Calculated properties

RuK₂Br₆ (110) surface in C2/m, #12, t_film = 11.7 Å | BLYP | magnetization M 0.2 μB per atom
Pt₂CoZr, (100) slab, ~8 Å slab cut parallel to {110} of the tetragonal parent structure, with Fe occupying the outermost Co sites | HSE | magnetization M 0.5 μB per atom
CoV in P63/mmc, (10-10) surface, 12.2 Å film | GGA-PBEsol | magnetization M 0.2 μB per atom
Co₄Ir₃ (112̄0) surface in R3m, #160, t_film = 6.6 Å | BEEF-vdW | magnetization M 1.1 μB per atom
In₅Ti₄Sc (101) surface in P4/mmm, #123, t_film = 11.9 Å | optPBE-vdW (remark: doubtful) | magnetization M 0.1 μB per atom
IrCo2Al, (110) film, about 7 Å thick, with Ga for the outermost Al | HSE | magnetization M 1.1 μB per atom
Ru₂MoHf₃, (110) slab, approx. thickness 11 Å, Fe instead of the outermost Ru | HSE (remark: doubtful) | magnetization M 0.5 μB per atom
RuNaF₆ in C2, #5 | HSE | magnetization M 0.4 μB per atom
MoKCsOF₅ in Imm2, #44 | r²SCAN | magnetization M 0.1 μB per atom
FeNi₃ (100) surface in P4/nmm, #129, t_film = 4.9 Å | SOGGA | magnetization M 1.2 μB per atom
VCsS₂ (001) surface in C2/c, #15, t_film = 10.3 Å | r2SCAN+SOC | magnetization M 0.4 μB per atom
Co₂CrMnGe₂ in C2/m, #12 | GGA-PBEsol | magnetization M 0.9 μB per atom